{"compound": "N substituting for O near the interface of Al₂O₃ on Al₀.₂₅Ga₀.₇₅N(0001)", "system": "Ga-face (0001) Al₀.₂₅Ga₀.₇₅N against a-Al₂O₃, interface 1, 1.0 Å into the amorphous side, local environment 2 Al + 1 Ga", "method": "HSE06", "remark": "one site in one model; a metastable level; not converged with the cell's size; this method missed its lab check", "thermodynamic charge transition level ε(+1/0) referenced to the Al₀.₂₅Ga₀.₇₅N valence band maximum [eV]": 0.90, "conduction band minimum of Al₀.₂₅Ga₀.₇₅N minus the (+1/0) charge transition level [eV]": 2.81, "Fermi level above the amorphous Al₂O₃ VBM at which charge states +1 and 0 have equal formation energy [eV]": 1.21, "depth of the (+1/0) defect level below the conduction band edge of amorphous Al₂O₃ [eV]": 4.23}
{"compound": "Ga-on-Si substitution near the SiO₂/polar Al₀.₂₅Ga₀.₇₅N interfaces", "system": "2.3 Å inside a-SiO₂, from interface 1, the metal face (0001) of Al₀.₂₅Ga₀.₇₅N against SiO₂, at a 4-fold O-coordinated site", "method": "r2SCAN", "remark": "one site in one model; one charge is only metastable; involves a charge at which the stack's own anions bond to each other; not converged with the cell's size; the same calculation in HSE06 missed its lab check", "thermodynamic charge transition level ε(+1/-1) referenced to the Al₀.₂₅Ga₀.₇₅N valence band maximum [eV]": -0.16}
{"compound": "interstitial H near the interface of Si₃N₄ on the polar faces of Al₀.₂₅Ga₀.₇₅N", "system": "in Al₀.₂₅Ga₀.₇₅N, 2.0 Å from interface 2 on its N face (0001̄) facing Si₃N₄, relaxed with 1 N bond(s) at charge +1 and 3 Al bond(s) at charge -1", "method": "r2SCAN", "remark": "one site in one model; a metastable level in HSE06; the same calculation in HSE06 missed its lab check", "thermodynamic charge transition level ε(0/-1) referenced to the Al₀.₂₅Ga₀.₇₅N valence band maximum [eV]": 1.37}